single Mo adatom on Ta(110) with Au in a quarter of its top layer
functional: r2SCAN+rVV10
remark: not checked against measurements; the added element's arrangement is assumed
Ed (hopping, easiest direction): 1.295 eV
Ea for exchange with a surface atom: 1.113 eV

a single Ni adatom on Mo(110)
functional: PBEsol
remark: the same calculation in r2SCAN+rVV10 missed its lab check on barriers
Ed (hopping, easiest direction): 0.442 eV

a single Ru adatom on one layer of pseudomorphic Ag on Ru(0001)
functional: RPBE
remark: not checked against measurements; the search for paths was incomplete; a saddle lies slightly off the traced path; the added element's arrangement is assumed
Ed (hopping, easiest direction): 0.068 eV
Ea for exchange with a surface atom: 0.381 eV

isolated Cu adatom on Cu(100) with in-surface Ni at a concentration of 1/4 ML
functional: r2SCAN+rVV10
remark: not checked against measurements; the added element's arrangement is assumed
Ed (hopping, easiest direction): 0.733 eV
Ea for exchange with a surface atom: 0.872 eV

single Cu adatom on Co(0001) with Ga in a quarter of its top layer
functional: RPBE
remark: not checked against measurements; the added element's arrangement is assumed
Ed (hopping, easiest direction): 0.332 eV

single Cu adatom on W(110) with Ga in a quarter of its top layer
functional: RPBE
remark: not checked against measurements; the added element's arrangement is assumed
Ed (hopping, easiest direction): 0.520 eV
Ea for exchange with a surface atom: 0.864 eV

individual Cu atom on the (111) surface of Ir
functional: PBEsol
remark: the same calculation in r2SCAN+rVV10 missed its lab check on barriers
Ed (hopping, easiest direction): 0.160 eV

single N adatom on unpassivated Ti-terminated TiN(111)
functional: RPBE
remark: the same calculation in r2SCAN+rVV10 missed its lab check on barriers; the program warned about an electronic state; the slab's magnetism may be an artefact
Ed (hopping, easiest direction): 0.722 eV

individual Ru adatom on top of the second pseudomorphic Ru layer on Rh(111)
functional: RPBE
remark: not checked against measurements; the added element's arrangement is assumed
Ed (hopping, easiest direction): 0.561 eV